DFT results

formula & system & theory & remark & result \\
\hline
H-terminated Si$_{0.5}$Ge$_{0.5}$(001)-(2×1) apart from the reaction site, pseudomorphically strained to Si (−2.0%) & reaction Si2H6(g) → SiH3* + SiH3* (dissociative adsorption) at the two atoms of one dimer (bare Si and bare Si), 2.36 nm² simulation cell & transition-state theory on r²SCAN+rVV10 & this method missed its lab check on barriers; a lower path may exist; one random arrangement of the alloy & lg(k/s⁻¹), adsorbed state → TS, at 800 °C 9.5; lg(k/s⁻¹), adsorbed state → TS, at 1000 °C 9.9 \\
Al$_2$SiO$_5$ (amorphous) & reaction Si-O + NH3 → Si-NH2 + H-O of one molecule with one Si-O bond, at the bond with the most stable TS found & r²SCAN+rVV10 & barely checked against measurements; a learned potential made the glass; probably about 0.2 eV too low, to judge by coupled cluster on molecules; the search is unsure in glasses with a metal; the attacked bond doesn't fully break; includes the molecule's move from another atom, where it may react more easily & E$_a$ (from the molecule's lowest state next to the bond) 1.25 eV \\
N on O's site in amorphous In-Ga oxide (In:Ga = 2:1) & at an O site originally bonded to In at 2.14 Å, In at 2.16 Å, In at 2.20 Å, In at 2.38 Å, Fermi level at the conduction band minimum, against ½N2 and ½O2 & DD-PBE0 & a learned potential made the glass; not checked against measurements, and a related check on crystals missed; a single hole may be bound too weakly; one site in one model & defect formation energy, q = 0 4.72 eV \\
pyridine adsorbed on GaN(0001), with OH on three in four of the top Ga atoms and H2O on the rest & molecular adsorption, coverage 0.95 nm⁻² & r²SCAN+rVV10 & the slab has an unscreened polarization field; the surface is metastable, as it has a lower form & surface distortion energy 2.28 eV; energy cost of distorting the adsorbate from its free geometry to its adsorbed geometry 0.08 eV; interaction energy of the strained adsorbate and surface in the distortion/interaction analysis -3.12 eV; non-local dispersion part of the adsorption energy -0.28 eV \\
a-InGaZnO$_4$ & O atom (bonded to 1 In, 2 Ga and 1 Zn at 1.88 to 2.18 Å), melt-quench model no. 7, without defects & LAK on r²SCAN geometries & such values missed their lab check; a learned potential made the glass & ¹⁷O quadrupole coupling constant (C_Q) -3.01 MHz \\
Si adatom on the Si/Zr-terminated (001) surface of CrB-type ZrSi & non-reconstructed surface & DFT-r2SCAN & not checked against measurements; this ideal face wouldn't be stable in equilibrium & E$_f$^eff at 300 °C (relative to stoichiometric bulk) -0.60 eV \\
α-cristobalite SiO2(101) with 4.9 single silanols per nm² & Hf atom (in C9H24HfN3O3; bonded to 3 N, and to 2 O of the surface) of the adsorbed product of the step O-Hf(NEtMe)3* + O3 → O-Hf(NEtMe)2(NMeCHMe-OOOH)* (earlier: Hf(NEtMe)4 binds at O-H and loses NEtMe as HNEtMe), coverage 0.61 per nm² & HSE06 ΔSCF on r²SCAN+rVV10 geometries & its lab check passed, but had no case like this; its calibration, in a metal, may not carry over; the product may have lower forms; less sure for a transition metal in a compound & Hf 4f7/2 binding energy (referenced to the vacuum level of the adsorbate-free surface, calibrated to one measured line) 20.98 eV \\
reaction AlH(hfac)* → Al(hfac)* + H* on Al-terminated θ-CuAl2(001) & hfac: hexafluoroacetylacetonate & rev-vdW-DF2 & this method missed its lab check; the saddle has no imaginary mode on a rigid slab & activation barrier relative to the adsorbed reactant 1.02 eV \\
c-[C(CH(CH$_3$)$_2$)CH$_2$CH$_2$CH(CH$_3$)CHCH] adsorbed on Ru(10$\bar{1}$5) & - & r²SCAN+rVV10//rev-vdW-DF2 & the same calculation in rev-vdW-DF2 missed its lab check & E$_f$ (vs. CH$_4$(g), H$_2$(g)) 5.86 eV \\
aqueous [Fe(NH2O)(H2O)5]²⁺ & octahedral, sextet, ligand bound by 1 O on N; ligand, in any protonation state: hydroxylamine & B3LYP-D4/C-PCM with 12 explicit outer waters & a ligand is largely a radical, so the oxidation state is only formal & mean bond length from Fe to the ligand's O on N 2.126 Å; average Fe–O$_w$ bond distance 2.155 Å; number of hydrogen bonds accepted from the solute by outer-shell water molecules 10; number of solute–outer water hydrogen bonds with the solute as acceptor 4 \\
a-Si$_3$N$_4$ with 4.3 NH$_2$/nm² and 4.3 NH/nm² & reaction [C4H10N]H* + HfCp(NMe2)3 → [C4H10N]Hf(C5H5)(NMe2)2* + HNMe2 (HfCp(NMe2)3 = (cyclopentadienyl)tris(dimethylamido)hafnium) at a full inhibitor layer of butylamine (bound by BuNH2 → C4H11N*; 1.7 per nm²), 1.16 nm² periodic slab model & r²SCAN+rVV10 & not checked against measurements; a product has no bond to the surface, and might desorb; its edge-sharing tetrahedra may be unusually reactive; one patch of a glass that a learned potential made; other bonds change too; the slab has a lower form & adsorbed-product state energy with respect to the isolated reactants -0.72 eV; overall reaction energy, separated reactants to separated products -0.30 eV \\
Mo(110), with half a layer of O in threefold hollows (2×1) & O atom (bonded to C and Si, and to Mo of the surface) of intact adsorbed SiMe3(OMe), coverage 0.89 per nm² & r²SCAN+rVV10 & at best metastable, as a reacted form is lower & bond distance R(O–C) 1.44 Å; bond distance R(O–Si) 1.73 Å; adsorbate–substrate bond distance d(O–Mo) 2.47 Å; z − z(top heavy atom of the adsorbate-free surface) 1.2 Å \\
an O vacancy near the interface of amorphous Al2O3 on bixbyite In2O3(001) & 5.2 Å into the amorphous Al2O3 from interface 1 & TASK & one site in one model; shallow levels aren't counted; the defect moves or rebonds away from this site; a nearby site is lower; a lower state of another sort isn't counted; a lower structure may be missing & stable defect charge at E$_F$ = 0, with E$_F$ measured from the VBM of bixbyite In$_2$O$_3$ 2 e; q$_{stable}$ (E$_F$ = E$_{CBM}$ of bixbyite In$_2$O$_3$) 1 e \\
amorphous mixed oxide of indium, gallium and zinc in the atomic proportions 1:1:4 & O atom (bonded to 2 Ga and 1 Zn; 2.75 Å from the defect) at an O vacancy (charge +2; the missing O was bonded to 1 In, 1 Ga and 1 Zn; nearest metals In at 2.3 Å, Zn at 2.5 Å, Ga at 2.7 Å, In at 3.4 Å and In at 3.5 Å) & LAK on r²SCAN geometries & such values missed their lab check; a learned potential made the glass & ¹⁷O quadrupole coupling constant (C_Q) -4.35 MHz \\
P solute at the Ir Σ5(310)[001] STGB (fcc) & solute coverage 1.07 atoms/nm² & RPBE & the same calculation in r2SCAN missed its lab check & ΔE$_{seg}$ of the lowest-energy segregation site vs. the most stable bulk Ir site (negative = favourable) -2.15 eV \\
Cl loss from SiClCH3* to give SiCH3* and Cl* on the Si-terminated (10-11) facet of hexagonal-phase MoSi2 & - & RPBE//rev-vdW-DF2 & the saddle has no imaginary mode on a rigid slab; the surface itself rearranges & activation barrier relative to the adsorbed reactant 0.42 eV \\